{"compound": "SrMgCu2", "space_group": "R3m", "method": "DFT (PBEsol)", "resistivity times mean free path, ρλ (in the basal plane) [10⁻¹⁶ Ω m²]": 12.31, "Poisson's ratio (Hill average)": 0.300, "longitudinal speed of sound in a polycrystal [km/s]": 3.821, "transverse speed of sound in a polycrystal [km/s]": 2.041, "elastic Debye temperature [K]": 239.7}
{"compound": "Mg2Zn3O5", "space_group": "Imm2", "method": "MS-PBEl", "electron effective mass [m_e]": 0.26}